DFT results

| formula | space group | method | result |
|---|---|---|---|
| C5H12ClN | P21/c | r2SCAN+rVV10 | electron mass (along b) 4.9 m_e; electron mass (at 9° from the normal to the ab plane) 5.0 m_e; electron mass (at 9° from a) 32 m_e |
| CaFeGe2O6 | P21/c | r2SCAN+U | electron mass (at 5° from the normal to the ab plane) 0.38 m_e; electron mass (across that direction) 0.42 m_e |
| AgGeSbO5 | C2/c, no. 15 | DFT (r2SCAN) | electron mass (along b) 0.29 m_e; electron mass (at 6° from [101]) 0.32 m_e; electron mass (at 10° from [10−1]) 0.35 m_e |
| C5H3CoN8NaO2 | C2/c, no. 15 | r2SCAN+rVV10 | electron mass (along c) 13 m_e |